hybrid DFT (HSE06) run on CTGS (CTGS) finished: theoretical minimum direct band gap = 5.98 eV, theoretical band gap in the presence of spin-orbit coupling = 5.87 eV
hybrid DFT (HSE06) run on grattarolaite (Fe3O3(PO4)) (R3m) finished: theoretical minimum direct band gap = 3.85 eV, crystal density = 4.05 g/cm^3, ΔE vs. competing phases = 4 meV atom⁻¹; vs experiment: density = 4.06 g/cm³ (single crystal, 298 K, X-ray diffraction)